First-principles data

crystal, space group, system, theory, average distance between the defect Li atom and 3 neighboring N atoms [Å]
wurtzite GaN, P63mc, "Li interstitial, C3v-symmetric defect, net charge +1", HSE06 at r2SCAN's lattice, 1.946